Calculated properties

Q: What does r²SCAN give for Mg2Ir3PtSn4 (No. 115)?
A: The principal component of the electric field gradient at the platinum site is 22.8 ×10²¹ V/m² and the EFG asymmetry parameter η at the Pt site is 0.00.

Task: estimate the r2SCAN+rVV10 with HSE06 band edges result for Bi2Te3/InSe bilayer.
Answer: conduction band lineup (Bi2Te3 measured from InSe) -1.073 eV

Q: What does r²SCAN give for FeCo3Pt (No. 11)?
A: The principal component of the electric field gradient at the platinum site is -3.91 ×10²¹ V/m² and the EFG asymmetry parameter η at the Pt site is 0.42.

Task: estimate the r2SCAN with spin–orbit coupling result for Mg2CoGa (P63/mmc).
Answer: magneto-crystalline anisotropy energy density K_MCA 0.13 MJ/m³ and magnetocrystalline anisotropy (MCA) 0.055 meV per magnetic atom

Q: What does r²SCAN give for the Mössbauer signal from 193Ir nuclei in TmIr2 (No. 227)?
A: The ΔEQ(Ir) is -3.44 mm/s, the principal component of the electric field gradient at the iridium site is -22.3 ×10²¹ V/m² and the EFG asymmetry parameter η at the Ir site is 0.00.

Task: estimate the r²SCAN result for Ba2Zn2P2O (C2/m).
Answer: polaron mass for holes 0.95 m_0

Q: What does r²SCAN give for the 197Au Mössbauer spectrum of Ti3Rh2Au (P4/mmm)?
A: The ΔEQ(Au) is -0.52 mm/s, the principal component of the electric field gradient at the gold site is -4.86 ×10²¹ V/m² and the EFG asymmetry parameter η at the Au site is 0.00.

Q: What does r2SCAN+rVV10 with HSE06 band edges give for ML PbI2 supported on 1T-TaSe2 (remark: this method failed a lab check: a barrier's change between two contacts, against spectra)?
A: The Schottky barrier Φn is 0.643 eV.

Task: estimate the r2SCAN+rVV10 result for RbCeHgSe3 (Cmcm).
Answer: Hg quadrupolar coupling magnitude 181 MHz and highest zero-field quadrupole resonance frequency of the Hg nuclei 91.5 MHz

Q: What does r2SCAN+rVV10 give for K3Ce3InSe8 (No. 166)?
A: The centroid of the occupied Ce 4f PDOS (EF = 0) is -0.53 eV.

Q: What does r²SCAN give for Mn3Ir (P63/mmc)?
A: The θCW is -2230 K.

Task: estimate the r2SCAN with spin–orbit coupling result for VP4 (No. 12).
Answer: orbital moment μL of V for spins parallel to [1 0 −0.40] -0.006 μB

Task: estimate the r²SCAN result for Ba4Zn3Ga2 (No. 12).
Answer: total magnetic moment per atom 0.00 μB per atom

Q: What does r2SCAN with HSE06 band edges give for a native Nb interstitial (Nb_i) in monoclinic InNbO4 (at the defect's most favorable μ limit)?
A: The formation energy (charge +5, Fermi level at VBM) is -12.89 eV, the formation energy (charge +4, Fermi level at VBM) is -10.01 eV, the formation energy (charge +3, Fermi level at VBM) is -6.89 eV, the formation energy (charge +2, Fermi level at VBM) is -3.72 eV, the formation energy (charge +1, Fermi level at VBM) is -0.14 eV and the formation energy (charge 0, Fermi level at VBM) is 3.93 eV.

Q: What does r²SCAN give for Ti4IrC2 (No. 63)?
A: The principal component of the electric field gradient at the iridium site is -27.3 ×10²¹ V/m², the EFG asymmetry parameter η at the Ir site is 0.17, the Ir quadrupolar coupling magnitude is 538 MHz and the highest zero-field quadrupole resonance frequency of the Ir nuclei is 271 MHz.

Task: estimate the r2SCAN+rVV10 with HSE06 band edges result for BaSrTi2O6(110) [I4mm] [perovskite (100)] on a BiI3(01-12) [R-3] substrate (remark: this method missed its lab check).
Answer: conduction band lineup (BaSrTi2O6 measured from BiI3) -0.25 eV